Computed values

silicon carbide in P-3m1, trigonal was studied in r²SCAN, where its ρ equals 3.17 g/cc and its cohesive energy equals 6.34 eV atom⁻¹. As measured, SiC (phase not stated) has a cohesive energy of 1230 kJ/mol (298 K, enthalpy of atomization at 25 C). As measured, SiC (α, P63mc) has a density of 3.2 g/cm³ (ceramic, sintered). LiO₁₂Pb₈Rb₇ in P1, triclinic was studied in r²SCAN, where its ρ equals 6.03 g/cc, its energy above the lowest-energy combination of other phases equals 28 meV atom⁻¹ and its cohesive energy equals 3.63 eV atom⁻¹. Within r²SCAN, NaLiSr4Co16Al12Si4 in P4mm is found to have a ρ of 4.88 g/cc, an energy above the lowest-energy combination of other phases of 26 meV atom⁻¹, a cohesive energy of 4.32 eV atom⁻¹ and a N(E_F) of 0.25 per eV per atom. Within r2SCAN+rVV10, Be₂CuInTe₄ in I-4, tetragonal is found to have a ρ of 5.68 g/cc, an energy above the lowest-energy combination of other phases of 17 meV atom⁻¹ and a cohesive energy of 3.45 eV atom⁻¹. Within r²SCAN, KIr2HgPb5 in I4/mcm is found to have a ρ of 10.57 g/cc, an energy above the lowest-energy combination of other phases of 104 meV atom⁻¹, a cohesive energy of 3.30 eV atom⁻¹ and a N(E_F) of 0.43 per eV per atom. Within r²SCAN, InMgSc₆ in Fm-3m, cubic is found to have a ρ of 3.58 g/cc, a cohesive energy of 3.69 eV atom⁻¹ and a N(E_F) of 0.803 per eV per atom. Ce₆O₁₂Si in R-3, rhombohedral was studied in PBEsol, where its ρ equals 6.69 g/cc, its energy above the lowest-energy combination of other phases equals 94 meV atom⁻¹ and its N(E_F) equals 1.84 per eV per atom. Within HSE06, Ag₂₃As₇HgO₃₂S in P1, triclinic is found to have a ρ of 6.48 g/cc and an energy above the lowest-energy combination of other phases of 19 meV atom⁻¹. Within r2SCAN+rVV10, Mo15Sn2Bi2 in P4/mmm is found to have a ρ of 9.96 g/cc, an energy above the lowest-energy combination of other phases of 22 meV atom⁻¹, a cohesive energy of 5.35 eV atom⁻¹ and a N(E_F) of 0.51 per eV per atom. Ba₄Nb₁₂O₂₂RbTa in I4mm, tetragonal was studied in r²SCAN, where its ρ equals 6.90 g/cc, its energy above the lowest-energy combination of other phases equals 32 meV atom⁻¹, its cohesive energy equals 6.61 eV atom⁻¹ and its N(E_F) equals 0.22 per eV per atom. Ga₇O₂₈SbTi₈ in P1, triclinic was studied in HSE06, where its ρ equals 4.22 g/cc. B₄C₄Ta₄V₃ in Immm, orthorhombic was studied in PBEsol, where its ρ equals 10.94 g/cc, its energy above the lowest-energy combination of other phases equals -19 meV atom⁻¹ and its N(E_F) equals 0.19 per eV per atom. Within r2SCAN+rVV10, LiGdHg16Be2Se20 in P1 is found to have a ρ of 7.52 g/cc, an energy above the lowest-energy combination of other phases of 64 meV atom⁻¹ and a cohesive energy of 2.40 eV atom⁻¹. Within r²SCAN, Al₃Ce₂Ni₄ in Cmce, orthorhombic is found to have a ρ of 6.91 g/cc, an energy above the lowest-energy combination of other phases of 57 meV atom⁻¹, a cohesive energy of 4.66 eV atom⁻¹ and a N(E_F) of 0.88 per eV per atom. Within r²SCAN, Fe3Ir5 in Cmmm is found to have a ρ of 17.25 g/cc, an energy above the lowest-energy combination of other phases of 42 meV atom⁻¹, a cohesive energy of 6.32 eV atom⁻¹ and a N(E_F) of 0.82 per eV per atom. Within r²SCAN, Ga₁₂O₁₇ in C2/m, monoclinic is found to have a ρ of 5.89 g/cc, an energy above the lowest-energy combination of other phases of 31 meV atom⁻¹ and a cohesive energy of 4.85 eV atom⁻¹.